Computed values

formula; system; method; remark; solution energy relative to rock-salt SrO and monoclinic ZrO2 [eV per Sr]
polar o-phase (Pca21) ZrO2 (111) film with 6 layers of metal ions and vacuum on both sides; polar axis c, with 1 × (OH⁻ added on the positive face and H⁺ added on the negative face), doped with 1 Sr for Zr and 1 O vacancy per 46 Å² cell, dopants in the outermost cation layer at the polarization's negative face; LDA on r2SCAN+rVV10 geometries; "not checked against measurements; includes a lasting rearrangement of the host"; -1.387